Calculated properties

When MoTiV [Imma] is calculated with DFT (r2SCAN), the G is 52.1 GPa, the modulus of elasticity is 143 GPa, the lateral contraction ratio ν is 0.37, the theoretical density is 6.87 g/cm3, the bulk modulus under hydrostatic loading is 182 GPa and the elastic anisotropy index Aᵁ is 0.19.